Within DFT-r2SCAN, Ni8Sb (I4/mmm) is found to have an average Ni Bader charge of -0.05 e and an average Sb Bader charge of 0.36 e.

Within DFT-r2SCAN, TbCuSi (P63/mmc) is found to have an ε_1 at 633 nm of -7.3 and an imaginary relative permittivity (2nk) at 633 nm of 13.

Sc2Rh5BeB2 (P4/mbm) was studied in DFT-r2SCAN, where its average Sc Bader charge equals 1.62 e, its average Rh Bader charge equals -0.87 e, its average Be Bader charge equals 1.34 e and its average B Bader charge equals -0.12 e.

CaZrBi (I4/mmm) was studied in r²SCAN+rVV10, where its absorption cross section per unit volume of a small sphere in water from 400 to 700 nm equals 14 μm²/μm³ and its absorption cross section per unit volume of a small sphere in water from 700 to 1350 nm equals 9.0 μm²/μm³.

ZnAl6 (Cmcm) was studied in DFT-r2SCAN, where its ΔH_f equals 0.11 eV per atom.

Within DFT-r2SCAN, Sr6Ca5 (Immm) is found to have a D(E_F) of 1.08 per eV per atom.

Li5Mg2Ag5 (C2/m) was studied in DFT-r2SCAN, where its D(E_F) equals 0.29 per eV per atom.

Within DFT-HSE06, Na2PbZnF8 (Cmmm) is found to have a calculated minimum direct band gap of 4.48 eV, a calculated E_g (with SOC) of 4.24 eV and a calculated E_g^dir (with SOC) of 4.50 eV.